PET-MAD-S 1.6 (machine-learned potential) gives the scandium indium gallium nitride Sc3InGaN5 [Imm2] a volume of 11.3 Å³/atom. r2SCAN meta-GGA gives Cr7Ni intermetallic [Im-3m] (remark: doubtful) a density of states within about 0.2 eV of the Fermi level of 0.496 states/eV per atom, a spin polarisation near the Fermi level of 83.44 % and a largest spin moment on one atom of 2.659 μB. DFT (PBEsol) gives CrNi2S4 [P-1] (on the lattice of CrV2S4) a net magnetic moment of 0.00 μB/atom. r2SCAN meta-GGA gives TaMnAl2 intermetallic [P4/mmm] (at the lattice parameters of VMnAl2) (remark: doubtful) a bulk modulus of 184 GPa.